DFT results

We ran DFT (r2SCAN) on monoclinic hafnium zirconium chloride (HfZrCl8) in No. 3 (remark: doubtful) and found that its hole mass (harmonic mean over directions) is 1.986 m_e.
We ran PBEsol+D3(BJ) on a 2D slab of 2H-SnS2 (layer count 5) and found that its hole mass (harmonic mean over directions) is 1.885 m_e.
We ran PBE+D3 on rhombohedral indium aluminum oxide (InAlO3) in No. 155 (remark: doubtful) and found that its hole mass (harmonic mean over directions) is 1.797 m_e.
We ran DFT (LDA) on monoclinic HfSSe in No. 12 (remark: doubtful: the gap is so narrow that the bands may be inverted) and found that its hole mass (harmonic mean over directions) is 0.248 m_e.